First-principles data

## AgPd2S3 (P-3m1), at 600 K
DFT (r2SCAN) results
κ_lat: 0.90 W/(m K)
phonon thermal conductivity of the isotopically pure crystal: 0.91 W/(m K)
lattice thermal conductivity at a crystallite size of 100 nm: 0.82 W/(m K)
phonon thermal diffusivity: 0.41 mm²/s
isochoric heat capacity per unit volume: 2.20 MJ/(m³ K)
heat-capacity-weighted phonon–phonon linewidth in per cent of frequency: 5.3

## TbRuAsO (P4/nmm)
hybrid DFT (HSE06) results
intrinsic carrier concentration at 300 K: 1.7e+21 cm⁻³
intrinsic carrier concentration at 600 K: 1.7e+21 cm⁻³
intrinsic carrier concentration at 900 K: 1.7e+21 cm⁻³